First-principles data

PET-OMat-S (machine-learned potential) gives CoFe in R-3m (-1.5% uniaxial strain along [0001]) an energy relative to the unstrained cell of 1.754 meV/atom and a uniaxial stress, positive in tension of -3.257 GPa.
MACE-MPA-0 (machine-learned potential) predicts that Au2CuInSn4 in P2/m (+2.25% uniaxial strain along [100]) has a volume of 24.5 Å³/atom.